Calculated properties

substitutional Si (Ni site) at the (110) twin boundary of NiSi in the MnP structure, solute coverage 1.47 atoms/nm² by PBEsol (remark: not checked against measurements) → most-stable-site segregation energy, bulk NiSi same-site reference, negative when bound -0.45 eV